Computed values

optB88-vdW gives Ga2IClBr4 in P1 a calculated smallest direct gap of 1.990 eV.
LDA predicts that MgMoAu$_2$ in P4/mmm has a volume of 15.9 Å³ per atom.
TPSS predicts that ScBiO$_4$ in P2/c has a calculated smallest direct gap of 1.310 eV.
PBEsol+D3 predicts that zinc blende magnesium selenide in F-43m (under biaxial strain of +2.25% in the (111) plane) has an energy relative to the unstrained cell of 5.972 meV/atom and a mean in-plane stress, positive in tension of 1.736 GPa.
HSE06 gives LiLuS$_2$ in P-3m1 a volume of 19.8 Å³ per atom.
PBEsol predicts that MoNiAl$_2$ in Fm-3m ((001) plane strained biaxially by +3%, remaining dimensions unchanged) (remark: doubtful) has an energy relative to the unstrained cell of 25.71 meV/atom.
HSE06 gives Mg$_2$ZnN$_2$ in I4/mmm a calculated smallest direct gap of 1.410 eV.
PET-OMat-S (machine-learned potential) predicts that CSi$_3$ in P-6m2 (under biaxial strain of +1.5% in the (0001) plane) has an energy relative to the unstrained cell of 2.022 meV/atom and a mean in-plane stress, positive in tension of 1.786 GPa.
PBEsol gives Cu5Al3 in Cmmm (remark: without LO-TO splitting) a highest zone-center phonon of 361 cm⁻¹.
HSE06 predicts that VCuGa2 in P4/mmm has a density of states within about 0.2 eV of the Fermi level of 0.220 states/eV per atom, a mean Fermi velocity of 5.974 10⁵ m/s, a shear modulus (Hill average) of 81.39 GPa, a Young's modulus (Hill average) of 205.7 GPa, an elastic constant C11 of 248.8 GPa and an elastic constant C12 of 86.20 GPa.
HSE06 gives Co$_3$InN in Pm-3m (same cell size and shape as Co$_3$PdN) a lowest optical phonon at the zone centre (negative if imaginary) of 170.4 cm⁻¹.
PBEsol predicts that cobalt digermanide (CoGe$_2$) in Pnnm has a phonon-limited resistivity at 300 K of 32.4 μΩ cm. Experiment gives CoGe2 (phase not stated) a resistivity of 35 μΩ cm.